Calculated properties

We ran DFT-r2SCAN on the neutral calcium vacancy (VCa) in hexagonal intermetallic CaPtCu4 in P-6m2 (calcium chemical potential at its upper limit) and found that its defect formation enthalpy ΔHf is 3.35 eV.
We ran DFT-r2SCAN on the neutral silver vacancy (VAg) in orthorhombic Ag2GeS3 in Cmc21 (silver chemical potential at its upper limit) and found that its defect formation enthalpy ΔHf is 0.85 eV.
We ran DFT-r2SCAN on the neutral gallium vacancy (VGa) in tetragonal intermetallic Ba2AgGa7 in P-4m2 (gallium chemical potential at its upper limit) and found that its defect formation enthalpy ΔHf is 0.86 eV.
We ran r2SCAN+rVV10 on a neutral In vacancy in Bi2In2Se5 in P-3m1 (In-rich) and found that its defect formation enthalpy ΔHf is 0.20 eV.
When the neutral scandium vacancy (VSc) in orthorhombic intermetallic Sc6TcPd5 in Cmmm (scandium chemical potential at its upper limit) is calculated with DFT-PBEsol, the defect formation enthalpy ΔHf is 2.85 eV.
When the neutral oxygen vacancy (VO) in monoclinic Y2Bi2O7 (yttrium bismuth oxide) in P21 (oxygen chemical potential at its upper limit) is calculated with DFT-r2SCAN, the defect formation enthalpy ΔHf is 0.84 eV.
When the neutral nitrogen vacancy (VN) in cubic Ca3GeN in Pm-3m (nitrogen chemical potential at its upper limit) is calculated with DFT-r2SCAN, the defect formation enthalpy ΔHf is 1.36 eV.
We ran DFT-r2SCAN on a neutral In vacancy in LaIrIn2 in Cmcm (In-rich) and found that its defect formation enthalpy ΔHf is 1.65 eV.